Calculated properties

H-covered InN(000-1) surface, reaction GaCl3(g) + H* → GaCl2* + HCl(g) (exchange with a surface group; the molecule's Cl atom bonds to the surface group's H atom, and the rest of the molecule stays on the surface) at a surface N atom, H on three top atoms in four, 1.30 nm² cell by RPBE//r2SCAN+rVV10 (remark: not checked against measurements) => adsorption energy before reaction (negative if bound) -2.05 eV, reaction energy (from the separated reactants to the separated products) 0.43 eV, reaction energy (from the separated reactants to the adsorbed products, before desorption) 0.40 eV, desorption energy of the gaseous product 0.04 eV
gaseous Ga(NHMe)3, name: tris(methylamido)gallium by G0W0@ωB97X-D3(BJ)//ωB97X-D3(BJ) (remark: not checked against measurements) => binding energy of occupied level 2 (counted from the highest, with levels of like energy grouped) 9.5 eV, binding energy of occupied level 3 (counted from the highest, with levels of like energy grouped) 11.7 eV, binding energy of occupied level 4 (counted from the highest, with levels of like energy grouped) 13.3 eV, binding energy of occupied level 5 (counted from the highest, with levels of like energy grouped) 13.9 eV, binding energy of occupied level 6 (counted from the highest, with levels of like energy grouped) 14.6 eV, binding energy of occupied level 7 (counted from the highest, with levels of like energy grouped) 14.8 eV
melt-quenched amorphous InGaZnO4 (quench rate 3 K/ps), O atom (neighbours Ga at 1.83 Å (which has 4 O), Zn at 1.98 Å (5 O), Zn at 2.02 Å (4 O), In at 2.24 Å (6 O); 2.24 Å from the defect) at an O vacancy (charge +2; the missing O was bonded to 2 Ga and 2 Zn; nearest metals Ga at 2.1 Å, Zn at 2.2 Å, Zn at 2.3 Å, Ga at 2.4 Å and In at 3.4 Å) by r2SCAN ΔSCF (remark: not checked against measurements; a learned potential made the glass; without the cell's charged background, about 0.2 eV higher per unit of positive charge) => core-level O 1s binding-energy shift (relative to its element's mean in the defect-free film) 0.01 eV
monoclinic HfO2(001) slab confined between the (001) faces of two Ti3AlC electrodes, Al atom (bonded to 8 Ti at 2.63 to 2.84 Å and 1 Nb at 2.65 Å; bonded to the added Nb; 0.3 Å into the electrode from the electrode's outer plane) at Nb on Hf's site (2.2 Å into the monoclinic HfO2(001) from the electrode's outer plane) in a stack by PBEsol ΔSCF on r2SCAN geometries (remark: atoms' shifts narrowly missed their lab check; one small model of the interface; the stack's own moments are left out; the frozen core made Al's shifts 12% off in test molecules) => core-level Al 2p binding-energy shift (relative to the mean line inside the electrode without the defect) -0.72 eV, initial-state part of the Al 2p shift (relative to the mean line inside the electrode without the defect) -0.68 eV, final-state (screening) part of the Al 2p shift (relative to the mean line inside the electrode without the defect) -0.04 eV
amorphous SiO2 surface with 4.1 OH groups per nm², band of the symmetric C-H stretch of CH2 bonded to C and N (one mode per cell) at the reacting site after the step O-H* + (O)2Hf(NEtMe)2* → (O)3Hf(NEtMe)* + HNEtMe (earlier: Hf(NEtMe)4 binds at O-H and loses NEtMe as HNEtMe, then the grafted group loses NEtMe as HNEtMe to another O-H), 1.5 nm² cell by rev-vdW-DF2 (remark: such values missed their lab check in r2SCAN+rVV10; one small patch, and a learned potential made the glass; the product may have lower forms) => harmonic wavenumber 2884 cm-1
second TS in the aqueous Ge-O bond-breaking reaction between H3PO4 and the Ge(OH)-OGeOH cluster model of GeO, 3 further explicit waters, etchant at 1 mol/L, associative path; at this point: H transfer by B3LYP-D4/C-PCM => Ge-O distance (bond to the leaving group) 1.946 Å, magnitude of the imaginary frequency 758 cm-1
hydroxylated hexagonal La2O3(0001) (10.0 OH/nm²), surface O atom (bonded to 3 La, and to Mo of the adsorbate; 0.3 Å below the adsorbate-free surface's top heavy atom) beside intact adsorbed MoF6, coverage 0.83 per nm² by r2SCAN ΔSCF on r2SCAN+rVV10 geometries (remark: its lab check passed, but had no case like this; one of several forms of this termination; the surface is metastable, as it has a lower form; the substrate's O line converged slowly; a bond of the surface opens; a little less sure, as it converged slowly) => core-level O 1s binding-energy shift (relative to the substrate's own line) 3.17 eV, final-state (screening) part of the O 1s shift (relative to the substrate's own line) 0.26 eV
argutite (germanium oxide), silver-on-germanium substitution (Ag_Ge), net spin 1 μB at charge 0 and 2 μB at charge -1 by hybrid DFT (HSE06) (remark: such values missed their lab check) => emission width at 0 K (electron capture at charge 0) 0.65 eV
a-HfAl2O5, one Ar atom by transition-state theory on r2SCAN+rVV10 (remark: not checked against measurements; a learned potential made the glass; uncertain by an order of magnitude or more; a real film may be far more permeable; in some cells the top is approximate, as no saddle converged, or one of the path's saddles is unconfirmed, so the barrier may be too low, or a lower path may be missing) => log10 of the permeability in mol/(m s Pa) (dilute gas, 25 °C, median over 5 cells) -103.4, log10 of the permeability in mol/(m s Pa) (dilute gas, 200 °C, median over 5 cells) -70.5, log10 of the permeability in mol/(m s Pa) (dilute gas, 400 °C, median over 5 cells) -53.8
Al0.25Ga0.75N grown pseudomorphically on GaN(0001), Ga atom (bonded to 4 N at 1.95 to 1.96 Å; 3.4 Å from the defect's centre; 4.2 Å into the Al0.25Ga0.75N from the interface at the Ga face (0001) of GaN) (the lower in binding energy of 2 such) at interstitial H (charge +1; 5.3 Å into the Al0.25Ga0.75N from the interface at the Ga face (0001) of GaN) in a stack by HSE06 ΔSCF (remark: atoms' shifts narrowly missed their lab check; one small model of the interface; the alloy is an ordered stand-in) => core-level Ga 2p binding-energy shift (relative to the same atom without the defect) 0.32 eV
amorphous InZnO_x (In/Zn = 1/5), Zn atom (bonded to 4 O; 2.81 Å from the defect) at interstitial H (charge +1; as a hydroxyl; nearest metals Zn at 2.4 Å, Zn at 2.6 Å, Zn at 2.6 Å, Zn at 2.8 Å and Zn at 2.9 Å) by HSE06 on r2SCAN geometries (remark: such values missed their lab check; a learned potential made the glass; includes a lasting rearrangement of the glass) => quadrupole coupling C_Q of ⁶⁷Zn 21.5 MHz
Ge(100)-(2×1) bearing one H and one SH per dimer, with the SH groups lined up along one side of the row, etch step (*Ge)2(*GeH)Ge(SH) + HCl(g) → (*Ge)(*GeH)GeCl(SH) + *GeH (HCl breaking the Ge-Ge back bond), at a site where one Ge atom starts bonded to S at 2.26, Ge at 2.45, Ge at 2.46, Ge at 2.50 Å, 1.28 nm² cell by r2SCAN+rVV10 => Ge-Cl distance at the transition state (a bond that the reaction forms) 3.12 Å, Ge-H distance at the transition state (a bond that the reaction forms) 1.74 Å, Cl-H distance at the transition state (a bond that the reaction breaks) 1.92 Å, Ge-Ge distance at the transition state (a bond that the reaction breaks) 2.88 Å, lower bound on the transition state's imaginary frequency 411 cm-1
amorphous In-Zn oxide (In:Zn = 1:3), Zn atom (bonded to 4 O; 2.35 Å from the defect) at interstitial H (charge -1; as a hydroxyl; nearest metals Zn at 2.3 Å, Zn at 2.4 Å, Zn at 2.4 Å, In at 2.7 Å and Zn at 2.8 Å) by DFT (r2SCAN) (remark: such values missed their lab check; a learned potential made the glass; it may ionize in a larger cell; metals trap two of the electrons, and in HSE06 such forms are almost never as stable as charge +1; includes a lasting rearrangement of the glass) => quadrupole coupling C_Q of ⁶⁷Zn 18.6 MHz, field-gradient asymmetry η 0.81
isolated Rh adatom at a close-packed step edge of Pt(100) by r2SCAN+rVV10 (remark: this method missed its lab check on barriers; functionals disagree on its spin) => hopping barrier on the upper terrace 1.116 eV, hopping barrier along the step's foot 0.744 eV, barrier for descending the step by a hop, from its upper edge 1.254 eV, Ehrlich-Schwoebel barrier by a hop (descent saddle less terrace saddle) 0.185 eV, barrier for descending the step by exchange, from its upper edge 0.820 eV, Ehrlich-Schwoebel barrier by exchange (descent saddle less terrace saddle) -0.249 eV
Pb single atom + V_Se(top) + V_Se(bottom), same column, in free-standing 1H-MoSe2 monolayer, where it lands by r2SCAN+rVV10 (remark: this method missed its lab check) => distance from the sheet's mid-plane 2.52 Å
ordered Hf0.5Zr0.5O2 (space group Pc, no. 7), aluminum-hydrogen pair (Al_Hf–H_i), polar orthorhombic phase, Hf and Zr in alternate (001) planes, charge +1, spin 1/2, about C1 symmetry, nucleus: O with 2 Zr at 2.13 to 2.33 Å and 2 Hf at 2.17 to 2.22 Å, 2.75 Å from the atom with the most spin by r2SCAN on HSE06 geometries (remark: a lower, rearranged state exists; in a test radical the isotropic part was over 25% off the all-electron value) => isotropic ¹⁷O hyperfine coupling a -4.79 MHz, axial ¹⁷O hyperfine coupling b (A∥ = a + 2b) -4.13 MHz
diamond (carbon), magnesium-hydrogen pair (Mg_C–H_i), net spin 1 μB at charge 0 and 0 μB at charge -1 by DFT (r2SCAN) (remark: such values missed their lab check) => relaxation energy (charge 0, from the geometry of charge -1) 0.08 eV, Huang Rhys factor (charge 0, from the geometry of charge -1) 0.93, effective phonon energy (charge 0, along the 0/-1 configuration coordinate) 90 meV, relaxation energy (charge -1, from the geometry of charge 0) 0.10 eV, Huang Rhys factor (charge -1, from the geometry of charge 0) 1.1, effective phonon energy (charge -1, along the 0/-1 configuration coordinate) 91 meV
gaseous HfCl3(OAc), name: (acetato)trichlorohafnium by binary-encounter-Bethe (BEB) theory on G0W0 levels//ωB97X-D3(BJ) (remark: not checked against measurements) => total electron-impact ionization cross section at 100 eV 20.7 Å², total electron-impact ionization cross section at 200 eV 16.6 Å², total electron-impact ionization cross section at 500 eV 9.82 Å², total electron-impact ionization cross section at 1000 eV 5.97 Å²
monoclinic zirconium oxide, vanadium-on-zirconium substitution, charge 0, spin 1/2, about C1 symmetry, nucleus: Zr with 7 O at 2.07 to 2.28 Å, 3.31 Å from the atom with the most spin by r2SCAN on HSE06 geometries (remark: hardly checked against measurements for such a metal; the isotropic part is numerically unsure by about 3 MHz; the isotropic part lacks core polarization; in a test radical the isotropic part was over 25% off the all-electron value) => isotropic ⁹¹Zr hyperfine coupling a -6.73 MHz
ZrB2 (space group P6/mmm), Ge on B's site by optB86b-vdW on r2SCAN geometries (remark: not checked against measurements; may not be converged with the cell's size) => solution energy (against bulk Ge and bulk B) 3.20 eV
SiH3CH3 adsorbed on the Co/Si-terminated (100) surface of CoSi at an acetylacetonate precoverage of 2.6 nm⁻², 1.56 nm² cell, acac: acetylacetonate by rev-vdW-DF2 (remark: this method missed its lab check on clean surfaces) => adsorption energy (negative if bound) -0.35 eV
CaF2 (calcium fluoride) (space group Fm-3m, no. 225), vacancy-fluorine pair (V_Ca–F_i), in its lowest form at each charge by DFT (r2SCAN) (remark: not checked against measurements) => transition level above valence band (0/-1) 0.50 eV, pressure coefficient of the transition level's height above the valence band (0/-1) 23 meV/GPa, pressure coefficient of the transition level's depth below the conduction band (0/-1) 44 meV/GPa
c-boron nitride, beryllium-beryllium pair (Be_B–Be_B), in its lowest form at each charge by HSEsol (remark: the pair may not be bound; not checked against measurements) => transition level above valence band (-1/-2) 1.33 eV, pressure coefficient of the transition level's height above the valence band (-1/-2) 2 meV/GPa, pressure coefficient of the transition level's depth below the conduction band (-1/-2) 1 meV/GPa
V_Si-2H complex near the Si4O5N2/Si(001) interface, 1.0 Å into the Si from interface 1 by HISS (remark: one site in one model; a nearby site is lower; a lower state of another sort isn't counted; not checked against measurements) => binding energy (positive if bound) relative to 2 free H atoms (charge -1 before and after) 6.19 eV, binding energy (positive if bound) relative to 2 free H atoms (charge -2 before and after) 6.24 eV
CHCHCH adsorbate on Al/Cu-terminated η2-CuAl(001) slab (axes b < c < a) by RPBE//rev-vdW-DF2 (remark: the same calculation in rev-vdW-DF2 missed its lab check) => formation energy (against CH4(g) and H2(g)) 4.06 eV
dissociation of adsorbed cyclo[C(CH2CH3)(O)CHCHCHCH] into adsorbed EtCp and adsorbed O on the Ir(100) surface by optB88-vdW//rev-vdW-DF2 (remark: not checked against measurements) => reaction energy (each species adsorbed separately) -0.69 eV
(2×2)-O_hcp/Ru(0001) at θ_O = 0.25, Cl atom (bonded to Ta, and to 2 Ru of the surface) of intact adsorbed TaCl5, coverage 0.99 per nm² by r2SCAN ΔSCF on r2SCAN+rVV10 geometries (remark: not checked against measurements) => core-level Cl 2p3/2 binding-energy shift (relative to Cl bonded to Ta in gaseous TaCl5, a mean over 5 such atoms, after adding the adsorbate-free surface's work function) -1.93 eV, initial-state part of the Cl 2p3/2 shift (relative to Cl bonded to Ta in gaseous TaCl5, a mean over 5 such atoms, after adding the adsorbate-free surface's work function) 0.74 eV, final-state (screening) part of the Cl 2p3/2 shift (relative to Cl bonded to Ta in gaseous TaCl5, a mean over 5 such atoms, after adding the adsorbate-free surface's work function) -2.67 eV
wurtzite GaN (space group P63mc), Be on Ga's site next to Be on Ga's site, charge -1, spin 1/2, about Cs symmetry, nucleus: Ga with 4 N at 1.93 to 1.98 Å, 2.88 Å from the atom with the most spin by r2SCAN on HSE06 geometries => quadrupole coupling eQVzz/h of ⁶⁹Ga -11.1 MHz, net spin on the atom (in its Voronoi cell) -0.003 electrons
bond-breaking step that turns adsorbed CH2CHCHC into adsorbed CHCHCHC plus hydrogen adatom on Al/Ru-terminated RuAl(110) by harmonic transition-state theory on rev-vdW-DF2 (remark: this method missed its lab check on barriers) => log10 of the forward rate constant in s⁻¹ (200 °C) 10.7, log10 of the forward rate constant in s⁻¹ (300 °C) 11.1, log10 of the forward rate constant in s⁻¹ (400 °C) 11.4, log10 of the backward rate constant in s⁻¹ (300 °C, per site at unit coverages) 7.1
amorphous In-Ga-Zn oxide (In:Ga:Zn = 4:2:3), In atom (with a share of the trapped electrons; neighbours O at 2.13, 2.23, 2.25 and 2.27 Å; nearest metal Zn at 2.78 Å; 1.54 Å from the defect) at an O vacancy with one H 2.2 Å away (charge -1; as H on metal; the missing O was bonded to 2 In and 2 Ga; the metals nearest to the vacant site are In at 1.5 Å, Zn at 1.7 Å, In at 2.3 Å, Ga at 2.8 Å and Ga at 3.7 Å) by HSE06 on r2SCAN geometries (remark: such values missed their lab check, which had only other elements; a learned potential made the glass; metals trap two of the electrons, and in HSE06 such forms are almost never as stable as charge +1) => quadrupole coupling C_Q of ¹¹⁵In 257 MHz, field-gradient asymmetry η 0.13
amorphous HfO2 surface with 6.7 OH groups per nm², band of the bend of OH bonded to two Hf (the 2nd highest in wavenumber of 5 such; one mode per cell) at the reacting site before the step O-H* + MoO2Cl2 → O-MoO2Cl* + HCl, 1.2 nm² cell by r2SCAN+rVV10 (remark: such values missed their lab check in r2SCAN+rVV10; one small patch, and a learned potential made the glass) => harmonic wavenumber 794 cm-1, harmonic wavenumber with D in place of H 596 cm-1
intermediate in the formation of SiH(NH2)3 and HCl from SiHCl(NH2)2 and NH3 by vapor-phase protonolysis, singlet, whose only reacting bonds are the old H-N and the new Si-N by ωB97M-V//ωB97X-D3(BJ) (remark: not checked against measurements) => enthalpy at 298 K relative to the separated reactants 16.0 kJ/mol